Simulation summary

With r²SCAN, we obtain for Sc$_4$Ru$_5$Sn (space group P4/mmm) a formation energy from the elements of -0.51 eV/atom. Calculations on RbRe$_3$Cl$_{10}$ (space group C2/m) with r2SCAN+rVV10 yield a formation energy from the elements of -1.13 eV/atom. With r²SCAN, we obtain for MoRh$_5$ (space group P-62m) a formation energy from the elements of -0.17 eV/atom. With r²SCAN, we obtain for AgAuSe (space group Cmcm) a formation energy from the elements of -0.11 eV/atom.